{"formula": "monoclinic Ti₈C₃N₂", "sg": "C2/m", "case": "neutral carbon on the nitrogen site, supercell of 26 atoms", "xc": "r²SCAN+rVV10", "density of states within about 0.4 eV of the Fermi energy [states/eV per atom]": 0.448}
{"formula": "orthorhombic WMoC", "sg": "Pca2₁", "xc": "r2SCAN", "cell volume per atom [A^3/atom]": 12.5}
{"formula": "L12-ordered Au₃Cu", "xc": "mBEEF", "density of states within about 0.4 eV of the Fermi energy [states/eV per atom]": 0.288}
{"formula": "cubic Ta₃Al₂C", "sg": "P4₁32", "case": "(001) facet, d_slab = 8.8 Å", "xc": "r2SCAN", "mean nearest-neighbour distance [angstrom]": 2.280, "vertical distance between the film's topmost and bottommost nuclei [angstrom]": 7.929, "smallest interatomic separation [angstrom]": 1.987}
{"formula": "monoclinic HfGe₂SiO₈", "sg": "C2/m", "xc": "HSE06", "unit-cell parameter a [angstrom]": 8.772, "unit cell dimension b [angstrom]": 5.884, "cell parameter along the c axis [angstrom]": 4.477}
{"formula": "monoclinic BaPbHgO₂Br₂", "sg": "Cm", "case": "copper substitutional on mercury, 1 in every 4 substituted", "xc": "PBEsol", "calculated largest energy gap near the Fermi level [eV]": 2.008, "calculated HOMO-LUMO energy gap ΔEHL [eV]": 0.252}
{"formula": "Co₃Si", "case": "(100)-oriented film, ≈8-Å-thick layer", "xc": "HSE12s", "remark": "doubtful", "workfunction [eV]": 4.31}
{"formula": "Mn2Rh3Si", "sg": "Cmmm", "case": "(010) surface, 12.6 Å film", "xc": "PBEsol", "magnetic moment per atom [μB/atom]": 1.42}
{"formula": "triclinic InAl₃Sb₃As", "sg": "P1", "xc": "r2SCAN", "hole effective mass mh* harmonically averaged over directions [m_e]": 0.186, "alloy formation enthalpy from the Cm parent compounds InAl₃Sb₄ and InAl₃As₄ [meV per atom]": 19.70}
{"formula": "Mg5NiZn4", "sg": "P4/mmm", "case": "(110) surface, 4.5 Å film", "xc": "WC", "remark": "doubtful: the cells may differ in a second way, such as a distortion that only some of them made, so their differences needn't come from the stated change", "workfunction [eV]": 3.17}
{"formula": "SrScP", "sg": "P4/nmm", "xc": "PET-OMAD-S (machine-learned potential)", "formation enthalpy [eV atom⁻¹]": -0.95}
{"formula": "NbV3Te8", "sg": "R-3m", "case": "sheet, 2 layers", "xc": "r²SCAN+rVV10", "energy of cleavage [J/m²]": 0.24}
{"formula": "monoclinic InGa₃Te₂Se₂", "sg": "Cm", "case": "2D sheet, 1-layer slab", "xc": "HSE06+D3", "mean nearest-neighbour distance [angstrom]": 2.548, "geometric thickness (center to center of the outermost atoms) [angstrom]": 5.170, "unit-cell parameter a [angstrom]": 3.976, "unit cell dimension b [angstrom]": 6.896}
{"formula": "Zr2Pd3NiAl2", "sg": "P3m1", "case": "neutral Al vacancy (next to 3 Ni and 3 Pd), 32-atom cell", "xc": "PBEsol", "density of states within about 0.4 eV of the Fermi energy [states/eV per atom]": 0.604}
{"formula": "hexagonal Ni₃AgIn₂", "sg": "P-6m2", "xc": "PBEsol", "density of states within about 0.4 eV of the Fermi energy [states/eV per atom]": 0.741}
{"formula": "monoclinic Pb₇S₃Se₄", "sg": "C2/m", "case": "neutral sulfur vacancy (site 2 of 2), supercell of 28 atoms", "xc": "HSE06", "calculated largest energy gap near the Fermi level [eV]": 0.527, "calculated HOMO-LUMO energy gap ΔEHL [eV]": 0.527}
{"formula": "tetragonal LaY₂Sc₂", "sg": "P4/mbm", "xc": "r2SCAN", "unit-cell parameter a [angstrom]": 9.290, "cell parameter along the c axis [angstrom]": 3.647, "D_calc [g/cm³]": 4.291, "mean nearest-neighbour distance [angstrom]": 3.283, "smallest interatomic separation [angstrom]": 3.109}
{"formula": "tetragonal KNaCdSnS₄", "sg": "I-4", "case": "(100) facet, d_slab = 13.9 Å", "xc": "r²SCAN+rVV10", "electron affinity (EA) [eV]": 3.98}
{"formula": "tetragonal CdHg₃Se₄", "sg": "I-42m", "xc": "r2SCAN", "elastic tensor component C44 [GPa]": 20.86, "isotropic Poisson ratio (VRH)": 0.376, "speed of sound (longitudinal, polycrystalline) [km s⁻¹]": 3.078, "transverse elastic wave velocity in the polycrystal [km s⁻¹]": 1.374, "θD from the mean sound velocity [K]": 149.3}
{"formula": "Al2BAs3", "sg": "Imm2", "case": "(010) surface, 22.8 Å film", "xc": "HSE06", "calculated direct band gap [eV]": 1.500}
{"formula": "orthorhombic Ba₅SSe₄", "sg": "Immm", "case": "(100) facet, d_slab = 4.6 Å", "xc": "HSE06", "calculated direct band gap [eV]": 3.181}
{"formula": "monoclinic Sn₂OF₅", "sg": "C2/m", "case": "chlorine substitutional on oxygen, 1 in every 4 substituted", "xc": "r2SCAN", "remark": "doubtful: a label or description may not fit the structure that was computed", "mean dopant-site bond length (CN = 3) [angstrom]": 2.552}
{"formula": "trigonal Mg₃Ru₃Ga₂B", "sg": "P31m", "case": "mercury substitutional on gallium, 1 in every 6 substituted", "xc": "r2SCAN", "density of states within about 0.4 eV of the Fermi energy [states/eV per atom]": 0.585}
{"formula": "tetragonal perovskite BTO", "case": "scandium substitutional on barium, 1 in every 8 substituted", "xc": "AK13", "calculated largest energy gap near the Fermi level [eV]": 2.738, "calculated HOMO-LUMO energy gap ΔEHL [eV]": 0.000, "expt.": "BaTiO3 (P4mm): band gap = 3.3 eV (n-type)"}